When BaNi5Ga3 (space group Pmm2) is calculated with DFT-r2SCAN, the volumetric mass density is 7.39 g cm⁻³, the cohesive energy (E_coh) is 4.05 eV per atom and the Fermi-level density of states is 0.659 per eV per atom.